Calculated properties

Compound & Symmetry & Theory & Remark & Mean electron effective mass [m_e] \\
\hline
TiAg$_{3}$NaS$_{4}$ & P$\bar{4}$3m, cubic & PBEsol+SOC & - & 0.55 \\
Cs2SnZn2Te4 & C2/m & PBEsol+U & doubtful & 0.37 \\
In$_{2}$GaAlSb$_{2}$P$_{2}$ & No. 1 & PBEsol+D3(BJ) & - & 0.05 \\
SnZnAl$_{2}$N$_{4}$ & Pm, monoclinic & TASK & - & 0.23 \\
Ga$_{5}$P$_{3}$Se$_{3}$ & Pmm2, orthorhombic & HLE17 & - & 0.16 \\
Ag2Cu2TiTe4 & I-42m & MS-PBEl & - & 1.04 \\
AlB4N3P2 & R3m & TASK & - & 0.42 \\
Pb5S4Te & P3m1 & r2SCAN meta-GGA & - & 0.77 \\
PbHg2ZnS4 & I-42m & r2SCAN meta-GGA & - & 0.32 \\
AlGaNSb & Cc, monoclinic & r2SCAN meta-GGA & - & 0.10 \\
Bi$_{3}$RbCs$_{2}$Te$_{2}$SSe$_{3}$ & P1, triclinic & WC & - & 0.17 \\
MgAs$_{2}$O$_{6}$ & P$\bar{3}$1m, trigonal & r2SCAN meta-GGA & - & 0.38 \\
Te$_{3}$Se$_{5}$O$_{18}$ & R3, rhombohedral & OFR2 & - & 3.74 \\
In$_{2}$Y$_{4}$O$_{9}$ & Cm, monoclinic & DFT-LDA & - & 0.35 \\
K$_{2}$SBr$_{6}$ & Fm$\bar{3}$m, cubic & DFT (PBEsol) & - & 0.29 \\
InYSe$_{3}$ & P2$_{1}$/m, monoclinic & rev-vdW-DF2 & - & 0.21 \\